Simulation summary

DFT-r2SCAN run on Na3Tl2AcO6 [C2/m, no. 12] finished: closest Na–O contact distance = 2.30 Å, closest Tl–O contact distance = 2.30 Å, closest Ac–O contact distance = 2.48 Å
r²SCAN+rVV10 run on BaEuI4 [C2/c, no. 15] finished: closest Eu–I contact distance = 3.16 Å, closest Ba–I contact distance = 3.45 Å
r²SCAN+rVV10 run on C8H24As6BiN2RbS12 [R-3, no. 148] finished: closest C–H contact distance = 1.09 Å, closest C–N contact distance = 1.49 Å, closest As–S contact distance = 2.20 Å, closest Bi–S contact distance = 2.83 Å, closest Rb–S contact distance = 3.40 Å
r²SCAN+rVV10 run on AgTe5 [Cmcm, no. 63] finished: closest Ag–Te contact distance = 2.90 Å, distance between nearest tellurium atoms = 3.00 Å
r²SCAN+rVV10 run on CsK2Au3P2 [R-3m, no. 166] finished: closest Au–P contact distance = 2.40 Å, closest K–P contact distance = 3.29 Å, closest Cs–Au contact distance = 3.77 Å
r²SCAN+U run on Ba6Co11Ga2O26 [P-3m1, no. 164] finished: closest Ga–O contact distance = 1.85 Å, closest Co–O contact distance = 1.88 Å, closest Ba–O contact distance = 2.68 Å
DFT-r2SCAN run on Sc2Zr4Ge3C3 [C2/c, no. 15] finished: closest Zr–C contact distance = 2.28 Å, closest Sc–C contact distance = 2.31 Å, closest Sc–Ge contact distance = 2.82 Å, closest Zr–Ge contact distance = 2.83 Å
DFT-r2SCAN run on KCu3O2(AsO4)2 [C2/m, no. 12] finished: closest As–O contact distance = 1.66 Å, closest Cu–O contact distance = 1.81 Å, closest K–O contact distance = 2.80 Å
r²SCAN+rVV10 run on NbAsSe5 [P21/m, no. 11] finished: distance between nearest selenium atoms = 2.35 Å, closest As–Se contact distance = 2.49 Å, closest Nb–Se contact distance = 2.64 Å
DFT-r2SCAN run on ScCrRu2C [P4/mmm, no. 123] finished: closest Cr–C contact distance = 1.98 Å, closest Ru–C contact distance = 2.05 Å, closest Sc–Ru contact distance = 2.85 Å
DFT-r2SCAN run on ScPdCuZn [F-43m, no. 216] finished: closest Pd–Zn contact distance = 2.70 Å, closest Sc–Cu contact distance = 2.70 Å, closest Sc–Pd contact distance = 2.70 Å
DFT-r2SCAN run on YCo3 [R-3m, no. 166] finished: distance between nearest cobalt atoms = 2.34 Å, closest Y–Co contact distance = 2.75 Å
DFT-r2SCAN run on ordered LaIn1.5Ga0.5 [Fmmm, no. 69] finished: closest In–Ga contact distance = 2.61 Å, closest La–In contact distance = 3.49 Å
r²SCAN+rVV10 run on Tl2Ac2NpS6 [C2/m] finished: closest Np–S contact distance = 2.72 Å, closest Ac–S contact distance = 2.96 Å, closest Tl–S contact distance = 3.17 Å
DFT-r2SCAN run on LaRhZn3 [P21/m] finished: closest Rh–Zn contact distance = 2.52 Å, distance between nearest zinc atoms = 2.55 Å, closest La–Rh contact distance = 2.92 Å
r²SCAN+rVV10 run on Ba2YSe3 [P-3m1] finished: closest Y–Se contact distance = 2.95 Å, closest Ba–Se contact distance = 3.21 Å
DFT-r2SCAN run on Ba3Ce2PuO9 [P-3m1, no. 164] finished: closest Pu–O contact distance = 2.19 Å, closest Ce–O contact distance = 2.22 Å, closest Ba–O contact distance = 3.11 Å
r²SCAN+rVV10 run on Rb12O5F2 [C2/m, no. 12] finished: closest Rb–O contact distance = 2.60 Å, closest Rb–F contact distance = 2.74 Å
DFT-r2SCAN run on Ba4SrHf5O15 [R-3m, no. 166] finished: closest Hf–O contact distance = 2.08 Å, closest Sr–O contact distance = 2.91 Å, closest Ba–O contact distance = 2.93 Å
r²SCAN+rVV10 run on C16H16BLiO20 [I-4, no. 82] finished: closest H–C contact distance = 1.09 Å, closest C–O contact distance = 1.20 Å, closest B–O contact distance = 1.47 Å, closest Li–O contact distance = 1.92 Å
DFT-r2SCAN run on HfPt5P [P4/mmm, no. 123] finished: closest Pt–P contact distance = 2.46 Å, closest Hf–Pt contact distance = 2.82 Å
r²SCAN+rVV10 run on BaLa5Te8 [I-4] finished: closest La–Te contact distance = 3.24 Å, closest Ba–Te contact distance = 3.38 Å
DFT-r2SCAN run on Mg2Ag2Al [C2/c, no. 15] finished: closest Ag–Al contact distance = 2.74 Å, closest Mg–Ag contact distance = 2.84 Å
r²SCAN+U run on RaPuO4 [Pbcm] finished: closest Pu–O contact distance = 1.86 Å, closest Ra–O contact distance = 2.79 Å